Simulation summary

Calculations on Pr3Pt2 (R-3) with r2SCAN yield a plasma frequency of 2.09 eV, a rms Fermi velocity of 2.21 ×10⁵ m/s, a resistivity times mean free path of 27.3 ×10⁻¹⁶ Ω m², a lowest plasma frequency of 2.07 eV, a highest plasma frequency of 2.10 eV and a resistivity times mean free path along best axis of 27.0 ×10⁻¹⁶ Ω m².

Calculations on Zr3Ti2Cu3 (Immm) with r2SCAN yield a plasma frequency of 2.94 eV, a rms Fermi velocity of 2.57 ×10⁵ m/s, a resistivity times mean free path of 15.7 ×10⁻¹⁶ Ω m², a lowest plasma frequency of 2.15 eV, a highest plasma frequency of 3.51 eV and a resistivity times mean free path along best axis of 11.7 ×10⁻¹⁶ Ω m².